First-principles data

| Formula | Symmetry | Case | Functional | Remark | Result | experimental value |
|---|---|---|---|---|---|---|
| In$_4$As$_3$P | Pmm2, #25 | Zn$_{i}$ | r2SCAN+rVV10 | - | change in cell volume induced by one extra zinc atom 21.7 Å³; net cell magnetic moment change ΔM for one added Zn atom 0.00 Bohr magnetons | - |
| AlGa$_2$InO$_6$ | C2/c, #15 | - | r2SCANh | - | E$_{form}$ -2.3 eV atom⁻¹ | - |
| ZnRhZr | Cmcm, #63 | (001) facet | DFT-r2SCAN | - | work function 4.1 eV | - |
| hexagonal perovskite Nb$_4$Ba$_5$O$_{15}$ | - | - | DFT-HSE06 | - | calculated bandgap 4.1 eV | band gap = 3.85 eV (layered perovskite) |
| Au$_5$Pd$_6$Nb | Cmmm, #65 | - | DFT-r2SCAN | - | shear modulus G 53 GPa; Young's modulus 146 GPa | - |
| Al$_4$Co | Imma, #74 | - | DFT-r2SCAN | - | V/N 15 A^3/atom | - |
| NaBiGeTe3 | P3m1 | - | HSE06+D3 | - | E$_{form}$ -0.4 eV atom⁻¹ | - |
| ZrCa$_2$O$_4$ | P4$_1$22, #91 | - | DFT-HSE06 | - | magnetic moment 0.0 μ_B/atom | - |
| VBiCa$_2$O$_6$ | Cmc2$_1$, #36 | - | r2SCAN+rVV10 | - | density 5.02 g/cm^3; signed distance to the hull of all other phases (positive above) -41 meV per atom; cohesion energy 5.63 eV atom⁻¹ | - |
| Sc$_{15}$PtZn$_8$O$_{32}$ | C2/m, #12 | - | DFT-HSE06 | - | E$_{form}$ -2.9 eV atom⁻¹ | - |
| CaMnC | P42/nnm | - | DFT-r2SCAN | - | E$_{form}$ 0.0 eV atom⁻¹ | - |
| PtMgSi | Pnma, #62 | (010) facet | RPBE | on (010), next to Pt and Si | RPBE dissociative adsorption energy of H$_2$ (adjacent fragments) -0.50 eV | - |